| Formula | Case | Functional | Remark | Result |
|---|---|---|---|---|
| transfer of CH$_2$CHCH from adsorbed Ni(CH$_2$CHCH) to the Ni/Si-terminated NiSi(111) surface, leaving Ni* | - | rev-vdW-DF2 | the saddle has no imaginary mode on a rigid slab | r(Ni···C) of the scissile bond in the transition structure 2.69 angstrom; total net Bader charge of the adsorbed species in the TS geometry -1.64 e; zero-point energy contribution to the forward activation barrier -0.01 eV |
| Pd_6 on single-layer WSe$_2$ | unreacted with the surface | rev-vdW-DF2 | the same calculation in r2SCAN+rVV10 missed its lab check | energy of the heaped or upright form less the flat-lying form -0.43 eV |
| fcc Ir(111) / 1 atomic plane of bcc Mo(110) / fcc Ir(111) junction | listed from the bottom up, matched at 15:14:15 surface cells, strained by up to 1.4%, each crystal's close-packed rows turned from the last one's by 11° then 11°, the two leads twinned | r²SCAN | this method missed its lab check; an idealized interface; a layer is distorted or partly rebuilt | adhesion energy between the molybdenum layer and the upper iridium 6.51 J m-2 |
| AlMe3 adsorbed on fluorinated MgO(111), with 13.1 bridging F per nm² | coverage 1.09 per nm², intact | HSE06-D3//r²SCAN+rVV10 | not checked against measurements; counts from the monomer, though the vapour can be largely dimers | adsorption energy (negative if bound) -0.64 eV |
| subsurface interstitial H under the Pd(111) surface | 1.7 H atoms/nm², most stable site up to 2.15 Å deep | rev-vdW-DF2 | - | maximum relaxation distance of any host atom 0.09 angstrom; energy penalty for host lattice deformation 0.08 eV |
| two-atom system of uncharged Cu and Rb in free space | lowest electronic state found, relative to the separate atoms | scalar-relativistic MP2 | not checked against measurements | interatomic potential at 0.35 Å 4719.0 eV; interatomic potential at 0.4 Å 3282.2 eV; interatomic potential at 0.45 Å 2359.1 eV; interatomic potential at 0.5 Å 1719.2 eV; interatomic potential at 0.6 Å 970.8 eV; interatomic potential at 0.7 Å 548.9 eV |
| gaseous SiMe(OSiH3) | name: methyl(siloxo)silicon | ωB97M-V//ωB97X-D3(BJ) | - | cation relaxation energy (E$_{relaxed}$ − E$_{neutral}$ geometry) -0.53 eV; ΔE for anion relaxation from the neutral equilibrium structure -0.20 eV |
| TiN (100), bare | MoO2Cl2 adsorbed on a full inhibitor layer of thiophene (bound by thiophene → C4H3S* + ½ H2; 3.9 per nm²), 1.78 nm² cell, gas at 10 Pa | transition-state theory on rev-vdW-DF2//r²SCAN+rVV10 | not checked against measurements; its electronic state is in doubt; with estimated vibrations | log10 θ$_{eq}$ of the intact molecule at 400 °C, neglecting reactions -5.5 |